DFT results

| compound | space group | system | functional | result | experiment |
|---|---|---|---|---|---|
| Mg6S4SeTe | P3m1 | - | PBEsol | ρ_calc 2.692 g/cm³; average nearest-neighbor distance 2.482 Å; lattice parameter a 4.114 Å; c-axis length 20.23 Å; avg. NN distance at the Mg site (4 neighbors) 2.527 Å | - |
| La2MoFeGe2 | P-4m2, no. 115 | - | PBE | ρ_calc 7.242 g/cm³; average nearest-neighbor distance 2.755 Å; lattice parameter a 4.083 Å; c-axis length 7.907 Å; avg. NN distance at the Ge site (4 neighbors) 2.589 Å | - |
| In4Ga4Sb3As5 | P3m1, no. 156 | - | PBE | ρ_calc 5.273 g/cm³; average nearest-neighbor distance 2.620 Å; lattice parameter a 4.335 Å; c-axis length 28.60 Å; avg. NN distance at the Sb site (4 neighbors) 2.718 Å | - |
| Li2TaAsO6 | R3 | - | PBE | ρ_calc 6.183 g/cm³; average nearest-neighbor distance 1.896 Å; lattice parameter a 5.058 Å; c-axis length 13.30 Å; avg. NN distance at the As site (6 neighbors) 1.858 Å | - |
| spinel cadmium gallate | - | biaxially strained by +0.5% in the (001) plane | PBEsol | ρ_calc 6.497 g/cm³; average nearest-neighbor distance 2.030 Å; minimum distance from Ga to its nearest neighbors 2.011 Å; maximum first-shell bond length around gallium 2.021 Å; (001) out-of-plane strain -0.607 % | unstrained CdGa2O4 (spinel, Fd-3m): density 6.62 g/cm³ (X-ray density) |
| α-PbO | P4/nmm | - | PBE+D3(BJ) | ρ_calc 9.212 g/cm³; average nearest-neighbor distance 2.333 Å; lattice parameter a 4.015 Å; c-axis length 4.991 Å; avg. NN distance at the Pb site (4 neighbors) 2.333 Å | density 9.13 g/cm³ (α), a = 3.99, c = 5.02 Å (red, B10 type) |
| zinc-blende gallium nitride | F-43m, no. 216 | biaxially strained by -0.75% in the (001) plane | PBE | ρ_calc 5.954 g/cm³; average nearest-neighbor distance 1.965 Å; minimum distance from N to its nearest neighbors 1.965 Å; maximum first-shell bond length around nitrogen 1.965 Å; (001) out-of-plane strain 0.770 % | unstrained GaN (zincblende, F-43m): density 6.095 g/cm³ |
| EuPdCdCu | F-43m, no. 216 | - | PBEsol | ρ_calc 9.423 g/cm³; average nearest-neighbor distance 2.918 Å; lattice parameter a 6.740 Å; avg. NN distance at the Cu site (8 neighbors) 2.918 Å | - |
| Na6SbAsO8 | P23 | - | r²SCAN | ρ_calc 3.348 g/cm³; average nearest-neighbor distance 1.990 Å; lattice parameter a 6.122 Å; avg. NN distance at the Na site (4 neighbors) 2.327 Å | - |
| Hg2Sb2Te5 | P3m1, no. 156 | P3m1 ordering, 43% unlike pairs | PBEsol | ρ_calc 8.087 g/cm³; average nearest-neighbor distance 2.994 Å | - |
| NiTe (nickel(II) telluride) | P63/mmc, no. 194 | - | PBEsol | ρ_calc 8.655 g/cm³; average nearest-neighbor distance 2.581 Å; lattice parameter a 3.800 Å; c-axis length 11.43 Å; avg. NN distance at the Ni site (6 neighbors) 2.598 Å | NiTe (NiAs type, P63/mmc): density 8.08 g/cm³ (powder, pycnometry) |
| ordered Ga0.5Al0.5As | P1, no. 1 | P1 ordered phase | r²SCAN | ρ_calc 4.486 g/cm³; average nearest-neighbor distance 2.454 Å; lattice parameter a 6.947 Å; b-axis length 8.021 Å; c-axis length 8.022 Å | - |